DFT (r2SCAN) predicts that Sc8Ge3Te4Se (space group R-3m) has an elastic constant (C11) of 136 GPa, an elastic constant (C12) of 37.6 GPa, an elastic constant (C13) of 47.5 GPa, an elastic constant (C33) of 124 GPa, an elastic constant (C44) of 56.9 GPa and an elastic constant (C14) of -14.3 GPa.
DFT (r2SCAN) gives monoclinic ordered PbZr$_{0.75}$Ti$_{0.25}$O$_{3}$ (space group Cm, No. 8) an elastic constant (C46) of 15.5 GPa.
DFT (r2SCAN) gives YPdZnSi2 (space group I-4m2) an elastic constant (C11) of 203 GPa, an elastic constant (C12) of 65.6 GPa, an elastic constant (C13) of 88.5 GPa, an elastic constant (C33) of 227 GPa, an elastic constant (C44) of 86.6 GPa and an elastic constant (C66) of 55.4 GPa.
r2SCAN+rVV10 predicts that Ge2SiAs3 (space group C2/m) has an elastic constant (C11) of 39.8 GPa, an elastic constant (C12) of 28.1 GPa, an elastic constant (C13) of 17.7 GPa, an elastic constant (C22) of 142 GPa, an elastic constant (C23) of 12.6 GPa and an elastic constant (C33) of 101 GPa.
DFT (r2SCAN) gives monoclinic Ca$_{2}$IrGa$_{2}$ intermetallic (space group C2/m, No. 12) an elastic constant (C11) of 78.3 GPa, an elastic constant (C12) of 45.6 GPa, an elastic constant (C13) of 27.6 GPa, an elastic constant (C22) of 104 GPa, an elastic constant (C23) of 46.8 GPa and an elastic constant (C33) of 115 GPa.
r2SCAN+rVV10 gives monoclinic C$_{9}$H$_{18}$ClN (space group P2$_{1}$, No. 4) an elastic constant (C11) of 26.4 GPa, an elastic constant (C12) of 9.0 GPa, an elastic constant (C13) of 6.2 GPa, an elastic constant (C22) of 19.9 GPa, an elastic constant (C23) of 10.6 GPa and an elastic constant (C33) of 23.3 GPa.
DFT (r2SCAN) predicts that tetragonal Ti$_{8}$Sn intermetallic (space group I4/mmm, No. 139) has an elastic constant (C11) of 200 GPa, an elastic constant (C12) of 39.6 GPa, an elastic constant (C13) of 97.5 GPa, an elastic constant (C33) of 131 GPa, an elastic constant (C44) of 97.8 GPa and an elastic constant (C66) of 10.4 GPa.
r2SCAN+rVV10 gives orthorhombic Cs$_{5}$SiAs$_{3}$ (space group Pnma, No. 62) an elastic constant (C44) of 7.7 GPa, an elastic constant (C55) of 6.2 GPa and an elastic constant (C66) of 9.1 GPa.
r2SCAN+U predicts that Sr2NiMoO6 (space group I4/m) has an elastic constant (C16) of -2.5 GPa.
DFT (r2SCAN) gives La4RuSi (space group C2/c) an elastic constant (C46) of 1.7 GPa.
DFT (r2SCAN) predicts that monoclinic Ba$_{2}$SrBiO$_{6}$ (barium strontium bismuth oxide) (space group P2$_{1}$/c, No. 14) has an elastic constant (C11) of 145 GPa, an elastic constant (C12) of 81.4 GPa, an elastic constant (C13) of 62.7 GPa, an elastic constant (C22) of 127 GPa, an elastic constant (C23) of 53.5 GPa and an elastic constant (C33) of 153 GPa.
DFT (r2SCAN) gives SrIn2 (space group P63/mmc) an elastic constant (C11) of 85.3 GPa, an elastic constant (C12) of 30.9 GPa, an elastic constant (C13) of 17.8 GPa, an elastic constant (C33) of 60.4 GPa and an elastic constant (C44) of 39.7 GPa.
DFT (r2SCAN) predicts that Cu(BF4)F (space group P4/n) has an elastic constant (C16) of 1.5 GPa.
DFT (r2SCAN) predicts that orthorhombic LaIrIn intermetallic (space group Pnma, No. 62) has an elastic constant (C11) of 136 GPa, an elastic constant (C12) of 85.9 GPa, an elastic constant (C13) of 68.2 GPa, an elastic constant (C22) of 125 GPa, an elastic constant (C23) of 103 GPa and an elastic constant (C33) of 151 GPa.
DFT (r2SCAN) predicts that orthorhombic Sc$_{4}$PtGa$_{3}$ intermetallic (space group Pmm2, No. 25) has an elastic constant (C11) of 106 GPa, an elastic constant (C12) of 83.7 GPa, an elastic constant (C13) of 59.6 GPa, an elastic constant (C22) of 154 GPa, an elastic constant (C23) of 58.7 GPa and an elastic constant (C33) of 183 GPa.
DFT (r2SCAN) predicts that cubic Nb$_{6}$PtIn intermetallic (space group Pm$\bar{3}$, No. 200) has an elastic constant (C11) of 318 GPa, an elastic constant (C12) of 121 GPa and an elastic constant (C44) of 58.4 GPa.
DFT (r2SCAN) predicts that L10 CoNi has an elastic constant (C11) of 465 GPa, an elastic constant (C12) of 58.0 GPa, an elastic constant (C13) of 156 GPa, an elastic constant (C33) of 348 GPa, an elastic constant (C44) of 146 GPa and an elastic constant (C66) of 17.7 GPa.
DFT (r2SCAN) predicts that Ba2CrO5 (space group C2/m) (remark: elastically unstable) has an elastic constant (C11) of 72.2 GPa, an elastic constant (C12) of 37.0 GPa, an elastic constant (C13) of 12.3 GPa, an elastic constant (C22) of 71.7 GPa, an elastic constant (C23) of 15.9 GPa and an elastic constant (C33) of 44.3 GPa.
DFT (r2SCAN) predicts that triclinic BaSbF$_{7}$ (space group P$\bar{1}$, No. 2) has an elastic constant (C44) of 16.0 GPa, an elastic constant (C55) of 15.0 GPa, an elastic constant (C66) of 13.4 GPa, an elastic constant (C14) of 1.0 GPa, an elastic constant (C15) of 1.7 GPa and an elastic constant (C16) of -2.6 GPa.
DFT (r2SCAN) gives tetragonal AgIO$_{4}$ (space group I4$_{1}$/a, No. 88) an elastic constant (C11) of 79.6 GPa, an elastic constant (C12) of 43.6 GPa, an elastic constant (C13) of 41.7 GPa, an elastic constant (C33) of 63.2 GPa, an elastic constant (C44) of 13.8 GPa and an elastic constant (C66) of 15.4 GPa.
DFT (r2SCAN) gives trigonal BaPtGeO$_{6}$ (space group P312, No. 149) an elastic constant (C11) of 204 GPa, an elastic constant (C12) of 106 GPa, an elastic constant (C13) of 57.0 GPa, an elastic constant (C33) of 118 GPa, an elastic constant (C44) of 34.8 GPa and an elastic constant (C15) of -17.4 GPa.
r2SCAN+U gives trigonal MgCoRuO$_{6}$ (magnesium cobalt ruthenium oxide) (space group P$\bar{3}$1c, No. 163) an elastic constant (C11) of 296 GPa, an elastic constant (C12) of 118 GPa, an elastic constant (C13) of 88.9 GPa, an elastic constant (C33) of 157 GPa, an elastic constant (C44) of 73.1 GPa and an elastic constant (C15) of -1.5 GPa.
r2SCAN+U gives orthorhombic CaV$_{2}$O$_{4}$ (calcium vanadium oxide) (space group C222$_{1}$, No. 20) an elastic constant (C11) of 327 GPa, an elastic constant (C12) of 123 GPa, an elastic constant (C13) of 98.2 GPa, an elastic constant (C22) of 281 GPa, an elastic constant (C23) of 132 GPa and an elastic constant (C33) of 336 GPa.
r2SCAN+U predicts that triclinic Ba$_{6}$Co$_{5}$O$_{15}$ (barium cobalt oxide) (space group P1, No. 1) has an elastic constant (C11) of 164 GPa, an elastic constant (C12) of 79.9 GPa, an elastic constant (C13) of 81.6 GPa, an elastic constant (C22) of 161 GPa, an elastic constant (C23) of 79.6 GPa and an elastic constant (C33) of 166 GPa.
DFT (r2SCAN) gives hexagonal La$_{10}$Si$_{3}$Sb$_{3}$ (space group P$\bar{6}$2m, No. 189) an elastic constant (C11) of 100 GPa, an elastic constant (C12) of 41.4 GPa, an elastic constant (C13) of 29.2 GPa, an elastic constant (C33) of 78.4 GPa and an elastic constant (C44) of 27.2 GPa.
DFT (r2SCAN) predicts that orthorhombic Gd$_{3}$Ru$_{4}$Si$_{12}$ (gadolinium ruthenium silicide) (space group Cmce, No. 64) has an elastic constant (C44) of 96.5 GPa, an elastic constant (C55) of 97.9 GPa and an elastic constant (C66) of 95.7 GPa.
DFT (r2SCAN) predicts that orthorhombic Sr$_{2}$AgHfS$_{5}$ (strontium silver hafnium sulfide) (space group Cmc2$_{1}$, No. 36) has an elastic constant (C44) of 21.3 GPa, an elastic constant (C55) of 27.0 GPa and an elastic constant (C66) of 25.7 GPa.
DFT (r2SCAN) gives Na2Li(NH2)3 (space group P42/m) an elastic constant (C16) of -4.7 GPa.
r2SCAN+rVV10 predicts that orthorhombic La$_{3}$YSb$_{2}$ (lanthanum yttrium antimonide) (space group Immm, No. 71) has an elastic constant (C11) of 80.1 GPa, an elastic constant (C12) of 42.8 GPa, an elastic constant (C13) of 30.5 GPa, an elastic constant (C22) of 87.8 GPa, an elastic constant (C23) of 44.5 GPa and an elastic constant (C33) of 110 GPa.
DFT (r2SCAN) predicts that Sc4Sb2TeSe (space group P2/m) has an elastic constant (C44) of 56.7 GPa, an elastic constant (C55) of 57.4 GPa, an elastic constant (C66) of 44.5 GPa, an elastic constant (C15) of -18.9 GPa, an elastic constant (C25) of 18.2 GPa and an elastic constant (C35) of 0.8 GPa.
r2SCAN+U gives β-CrPO4 (space group Cmcm) an elastic constant (C44) of 112 GPa, an elastic constant (C55) of 108 GPa and an elastic constant (C66) of 78.7 GPa.
DFT (r2SCAN) gives trigonal ordered Ba$_{0.5}$Ca$_{0.5}$AgAu (space group P$\bar{3}$m1, No. 164) an elastic constant (C11) of 96.8 GPa, an elastic constant (C12) of 63.1 GPa, an elastic constant (C13) of 30.3 GPa, an elastic constant (C33) of 61.6 GPa, an elastic constant (C44) of 18.2 GPa and an elastic constant (C14) of 1.4 GPa.